Computed values

Within ωB97M-V/SMD//B3LYP-D4 with no outer waters, aqueous [Y(C2H6O7P2)(H2O)7]⁺ (capped square antiprismatic, singlet, ligand bound by 2 phosphoryl O, protonated at alcohol O and phosphoryl O ×2; ligand, in any protonation state: 1-hydroxyethane-1,1-diphosphonate) is found to have a net atomic charge of yttrium from intrinsic atomic orbitals of 1.39 e, a summed intrinsic-atomic-orbital charge over the 1-hydroxyethane-1,1-diphosphonate ligand of -1.31 e, a mean IAO partial charge on the H₂O ligands of 0.13 e and a max q<sub>IAO</sub>(H) of 0.437 e.

Within ωB97M-V/SMD//B3LYP-D4 with no outer waters, the [Y(C<sub>6</sub>H<sub>6</sub>O<sub>7</sub>)(H<sub>2</sub>O)<sub>5</sub>]⁺ cation in water (square antiprismatic, singlet, ligand bound by 1 alcohol OH and 2 carboxyl O, protonated at carboxyl O and coordinated alcohol O; ligand, in any protonation state: citrate) is found to have a net atomic charge of yttrium from intrinsic atomic orbitals of 1.43 e, a ligand IAO charge, citrate of -1.26 e, a mean IAO partial charge on the H₂O ligands of 0.17 e and a max q<sub>IAO</sub>(H) of 0.435 e.